{"compound": "the aqueous cleavage of the Si-N bond of Si(NHSiH3)2F-NHSiH3 (a cluster model of silicon nitride) by HO2⁻ (keeping its O-O bond)", "system": "3 further explicit waters, etchant at 1 mol/L, associative path", "method": "ωB97M-V/SMD//B3LYP-D4", "remark": "this method missed its lab check", "relative electronic energy of the product complex (separated reactants set to zero) [kJ mol⁻¹]": -106.4}
{"compound": "splitting of the Si–N linkage of Si(NH2)3-NHSiH3 (a molecular model of silicon nitride) by a pair of HF molecules in aqueous media", "system": "3 more waters included explicitly, 1 mol dm⁻³ etchant with its components already associated, proceeds associatively", "method": "ωB97M-V/SMD//B3LYP-D4", "remark": "this method missed its lab check", "relative electronic energy of the product complex (separated reactants set to zero) [kJ mol⁻¹]": -186.3}
{"compound": "F⁻-induced rupture of the Si–Si bond in the model SiGe cluster SiH2(OH)-Si(SiH3)(GeH3)2 in water", "system": "3 additional explicit H₂O, etchant at 1 mol L⁻¹, associative reaction path", "method": "ωB97M-V/SMD//B3LYP-D4", "remark": "this method missed its lab check", "relative electronic energy of the product complex (separated reactants set to zero) [kJ mol⁻¹]": -121.6}
{"compound": "aqueous cleavage of the Si-O bond of SiF2-O in the ring SiF2O(SiH2O)4 (a cluster model of SiO2) by H3PO4", "system": "3 additional explicit H₂O, etchant at 1 mol L⁻¹, associative reaction path", "method": "ωB97M-V/SMD//B3LYP-D4", "remark": "this method missed its lab check", "relative electronic energy of the product complex (separated reactants set to zero) [kJ mol⁻¹]": -30.8}
{"compound": "H2SO4-facilitated water attack on cluster-modeled SiO2 (Si(OH)3-OSi(OH)3) with Si-O bond rupture in an aqueous medium", "system": "3 more waters included explicitly, 1 mol dm⁻³ etchant with its components already associated, proceeds associatively", "method": "ωB97M-V/SMD//B3LYP-D4", "remark": "this method missed its lab check", "relative electronic energy of the product complex (separated reactants set to zero) [kJ mol⁻¹]": -37.2}
{"compound": "aqueous cleavage of the Si-O bond of Si(OH)-O at a corner of the prism Si6O9, on the edge between its two triangles, whose other corners bear H (a cluster model of SiO2) by water (helped by H3PO4)", "system": "3 additional explicit H₂O, etchant at 1 mol L⁻¹, associative reaction path", "method": "ωB97M-V/SMD//B3LYP-D4", "remark": "this method missed its lab check", "relative electronic energy of the product complex (separated reactants set to zero) [kJ mol⁻¹]": -26.5}
{"compound": "aqueous Ge(SiH3)(OH)2-SiH3 + F⁻ reaction (Ge–Si cleavage, SiGe cluster model)", "system": "2 additional explicit H₂O, etchant at 1 mol L⁻¹, associative reaction path", "method": "ωB97M-V/SMD//B3LYP-D4", "remark": "this method missed its lab check", "relative electronic energy of the product complex (separated reactants set to zero) [kJ mol⁻¹]": -71.5}
{"compound": "splitting of the Si–N linkage of Si(OSiH3)2(NH2)-NHSiH3 (a molecular model of silicon oxynitride) by a molecule of H3PO4 in aqueous media", "system": "3 additional explicit H₂O, etchant at 1 mol L⁻¹, associative reaction path", "method": "ωB97M-V/SMD//B3LYP-D4", "remark": "this method missed its lab check", "relative electronic energy of the product complex (separated reactants set to zero) [kJ mol⁻¹]": -104.5}
{"compound": "the aqueous cleavage of the Si-Si bond of SiH(OH)-SiH2 in the ring SiH(OH)(SiH2)3 (a cluster model of amorphous silicon) by HF2⁻", "system": "3 further explicit waters, etchant at 1 mol/L, associative path", "method": "ωB97M-V/SMD//B3LYP-D4", "remark": "this method missed its lab check", "relative electronic energy of the product complex (separated reactants set to zero) [kJ mol⁻¹]": -212.9}
{"compound": "aqueous cleavage of the Si-O bond of Si-OH at a corner of the cage Si4O6, whose other corners bear H (a cluster model of SiO2) by H3PO4", "system": "3 additional explicit H₂O, etchant at 1 mol L⁻¹, associative reaction path", "method": "ωB97M-V/SMD//B3LYP-D4", "remark": "this method missed its lab check", "relative electronic energy of the product complex (separated reactants set to zero) [kJ mol⁻¹]": -23.4}
{"compound": "Si–N bond cleavage by aqueous HF2⁻ in the silicon nitride cluster model Si(NHSiH3)2(OH)-NHSiH3", "system": "3 additional explicit H₂O, etchant at 1 mol L⁻¹, associative reaction path", "method": "ωB97M-V/SMD//B3LYP-D4", "remark": "this method missed its lab check", "relative electronic energy of the product complex (separated reactants set to zero) [kJ mol⁻¹]": -116.5}
{"compound": "water-induced Si–Cl scission in SiCl2(OH)-Cl under aqueous conditions", "system": "+3 explicit H2O, pure H2O, associative", "method": "ωB97M-V/SMD//B3LYP-D4", "remark": "this method missed its lab check", "relative electronic energy of the product complex (separated reactants set to zero) [kJ mol⁻¹]": -80.6}